formula; symmetry; expt.; functional; result
C14H10Au2CuN6; P21/c; -; r²SCAN+rVV10; "mean Bader basin volume V_Bader of Cu 9.5 Å^3; mean Bader basin volume V_Bader of Au 29.1 Å^3; mean Bader basin volume V_Bader of C 10.7 Å^3; mean Bader basin volume V_Bader of N 17.4 Å^3; mean Bader basin volume V_Bader of H 6.1 Å^3"
AgCrF6; P-1; -; r²SCAN+U+rVV10; "elastic stiffness C45 -1.8 GPa; elastic stiffness C46 -8.9 GPa; elastic stiffness C56 -15.5 GPa"
Ag5AuF4; Cm; -; r2SCAN; B0 77 GPa
Na2TiSi4O11; I4/m; refractive index 1.612 (narsarsukite, at 589 nm, tetragonal); r²SCAN shifted to the HSE06 gap; "n(0) 1.67; optical permittivity ε_opt 2.78; refractive index at 589 nm 1.70; Δn (long-wavelength limit) 0.140; birefringence (λ = 589 nm) 0.172; Abbe's number 29"
Sr5In4; C2/m; -; r2SCAN; "C_abs/V of a small sphere in water (400–700 nm) 31 μm²/μm³; C_abs/V of a small sphere in water (700–1350 nm) 7.5 μm²/μm³"
W2O5; Cmmm; -; r²SCAN+U; "W 5d PDOS at EF (states/eV/W atom) 0.27; O 2p PDOS at EF (states/eV/O atom) 0.051"
Rb2CaV3F12; R-3m; -; r²SCAN+U; magnetic moment per atom 0.4 μ_B/atom
ScTi2Ni2; P4/mbm; -; r2SCAN; "Sc-site Vzz 6.85 ×10²¹ V/m²; asymmetry parameter η of the Sc EFG tensor 0.00; magnitude of CQ(Sc) 36.4 MHz; maximum scandium nuclear quadrupole resonance (NQR) frequency 7.81 MHz; Ti-site Vzz 2.20 ×10²¹ V/m²; asymmetry parameter η of the Ti EFG tensor 0.06"